Computed values

When the (100) facet of MgZrRh (#129) (film 16.2 angstroms in thickness) is calculated with r²SCAN+D3(BJ)-ATM, the density of states N(E) averaged over approximately E_F ± 0.2 eV is 0.595 states/eV per atom.
When the (101) facet of RhNi₄Al₅ (#123) (film 8.5 angstroms in thickness) is calculated with HSE03, the density of states N(E) averaged over approximately E_F ± 0.2 eV is 0.302 states/eV per atom.
When the (100) facet of LaRuGe₃ (#107) (film 4.4 angstroms in thickness) is calculated with DFT-HSE06, the density of states N(E) averaged over approximately E_F ± 0.2 eV is 0.390 states/eV per atom.
When a (001)-cut slab of scandium arsenide (approximately 14 Å thick, with Lu on the outermost Sc sites) is calculated with DFT (LDA), the density of states N(E) averaged over approximately E_F ± 0.2 eV is 0.143 states/eV per atom.
We ran DFT-PBEsol on the (11-20) surface of Ti2PBi (P63/mmc) (3.6 Å film) and found that its density of states N(E) averaged over approximately E_F ± 0.2 eV is 0.750 states/eV per atom.
We ran DFT-PBEsol on a (100) film of Ag8Ge (about 9 Å thick, with Li for the outermost Ag) (remark: doubtful) and found that its density of states N(E) averaged over approximately E_F ± 0.2 eV is 0.424 states/eV per atom.
When dititanium nitride (#162) is calculated with DFT-PBEsol, the density of states N(E) averaged over approximately E_F ± 0.2 eV is 0.832 states/eV per atom.
We ran DFT-HSE06 on the (100) facet of TaNi₇As₂ (#139) (film 5.5 angstroms in thickness) and found that its density of states N(E) averaged over approximately E_F ± 0.2 eV is 0.547 states/eV per atom.
When the (110) facet of Fe₂CoPtB₂ (#42) (film 5.5 angstroms in thickness) is calculated with DFT-HSE06, the density of states N(E) averaged over approximately E_F ± 0.2 eV is 0.275 states/eV per atom, the DOS spin polarization near E_F is 0.25 % and the maximum local spin moment is 3.208 μ_B.
We ran DFT-r2SCAN on the (001) facet of La₂Au (#62) (film 18.8 angstroms in thickness) and found that its density of states N(E) averaged over approximately E_F ± 0.2 eV is 1.004 states/eV per atom.
When Au₈Sn (#139) is calculated with DFT-r2SCAN (remark: doubtful), the density of states N(E) averaged over approximately E_F ± 0.2 eV is 0.283 states/eV per atom.
We ran vdW-DF3-opt2 on the (110) surface of La4AgAl (P4/mmm) (10.9 Å film) and found that its density of states N(E) averaged over approximately E_F ± 0.2 eV is 1.385 states/eV per atom.
When a (101)-cut slab of Au₂SiTe₄ (~10 Å thick, indexed on the ordered crystal's axes, outermost Te replaced by S) is calculated with MVS, the density of states N(E) averaged over approximately E_F ± 0.2 eV is 0.488 states/eV per atom.
When the (100) facet of Cu₈Al₃ (#12) (film 11.9 angstroms in thickness) is calculated with DFT (LDA), the density of states N(E) averaged over approximately E_F ± 0.2 eV is 0.370 states/eV per atom.
When the (101̄0) facet of Zr₃IrRh₂Zn₃ (#189) (film 12.6 angstroms in thickness) is calculated with DFT-HSE06, the density of states N(E) averaged over approximately E_F ± 0.2 eV is 0.605 states/eV per atom.
We ran HSE12s on the (101) facet of HfTa₄Si₃ (#140) (film 11.3 angstroms in thickness) and found that its density of states N(E) averaged over approximately E_F ± 0.2 eV is 0.459 states/eV per atom.
When a (110) film of Mg4AgIn5 (about 9 Å thick, with Ga for the outermost In) is calculated with DFT-r2SCAN, the density of states N(E) averaged over approximately E_F ± 0.2 eV is 0.448 states/eV per atom.
When the (010) facet of WRh₅ (#38) (film 8.2 angstroms in thickness) is calculated with r²SCAN+SOC, the density of states N(E) averaged over approximately E_F ± 0.2 eV is 1.225 states/eV per atom.
When a (0001)-cut slab of Ti₃Mo₂ (≈9-Å-thick layer, film plane {111} in the underlying cubic frame, outermost Ti exchanged for V) is calculated with DFT-r2SCAN (remark: doubtful), the density of states N(E) averaged over approximately E_F ± 0.2 eV is 0.641 states/eV per atom, the DOS spin polarization near E_F is 10.15 % and the maximum local spin moment is 2.062 μ_B.
We ran optPBE-vdW on TaVN (#156) and found that its density of states N(E) averaged over approximately E_F ± 0.2 eV is 0.504 states/eV per atom and its mean magnitude of the group velocity on the Fermi surface is 4.534 10⁵ m/s.
We ran HISS on the (101̄0) facet of NiAs-type cobalt(II) sulfide (#194) (film 5.7 angstroms in thickness) and found that its density of states N(E) averaged over approximately E_F ± 0.2 eV is 0.228 states/eV per atom.
We ran r²SCAN+rVV10 on the (110) surface of Ni3Cu7 (C2/m) (10.2 Å film) and found that its density of states N(E) averaged over approximately E_F ± 0.2 eV is 0.702 states/eV per atom.
When the (101̄0) facet of Zr₂RuGa₃ (#194) (film 9.0 angstroms in thickness) is calculated with DFT-r2SCAN, the density of states N(E) averaged over approximately E_F ± 0.2 eV is 0.798 states/eV per atom.
When the (0001) facet of C40 titanium disilicide (film 8.7 angstroms in thickness) is calculated with DFT (LDA), the density of states N(E) averaged over approximately E_F ± 0.2 eV is 0.482 states/eV per atom.